unsupported 6-cation-layer (010) slab cleaved from ferroelectric o-HfO₂ (Pca21), polar along c, each face carrying 2 NH₃ per 26 Å² surface cell | r2SCAN+rVV10 (remark: not checked against measurements; sensitive to the arrangement of H; the k-mesh can miss a band edge) | electron affinity (from the bulk band edge, mean of both faces) 0.29 eV
m-ZrO₂ (110) slab in vacuum (P21/c, 8 cation layers), both in-plane lattice parameters strained by +1.5%, bare faces | r2SCAN+rVV10 (remark: not checked against measurements; the k-mesh can miss a band edge) | electron affinity (from the bulk band edge, mean of both faces) 1.94 eV